DFT results

At the DFT (r2SCAN) level, Ta₄N (amorphous) (spin-unpolarized, bonds defined by d ≤ r_cov(A) + r_cov(B) + 0.45 Å) (remark: a learned potential made the glass) shows a mean N–Ta bond distance of 2.20 Å and a mean bond length between neighboring tantalum atoms of 3.09 Å.